crystal, system, functional, binding energy of the two layers [J/m²]
zirconium(IV) sulfide (ZrS₂), "sheet, two layers, parallel, S over a deeper S", PBE+D3(BJ), 0.389
ScSbTe3, "sheet, two layers, turned 180°, Te over a deeper Te", PBE+D3(BJ), 0.380